Calculated properties

Q: What does r2SCAN+U give for Ac4Al3FeO12 [Im-3m]?
A: The shear modulus is 126 GPa and the Young's modulus is 312 GPa.